DFT results

PBEsol run on Hf3PtS8 (space group C2/m), sulfur-site bismuth (site 3 of 4), 1 in every 24 substituted (remark: doubtful: the k-mesh, or the interpolation on it, may be too coarse) finished: net spin moment of the cell = 0.333 μB, largest spin moment on one atom = 0.166 μB